K$_{2}$InSb$_{2}$ (Pnma), temperature: 300, carriers: electrons, doping: 19; strained cells' stresses (r2SCAN+rVV10); input longitudinal modulus for the AMSET calculation: 26 GPa
Pb$_{2}$ZnMoO$_{6}$ (R3m); hybrid DFT (HSE06); theoretical band-gap energy: 2.9 eV
AgAuI2 (P-4m2); DFT (r2SCAN); magnetic moment: 0.0 μB per atom
Cs$_{3}$Ag$_{3}$Sb$_{2}$ (R-3m); r2SCAN+rVV10; theoretical band-gap energy: 1.5 eV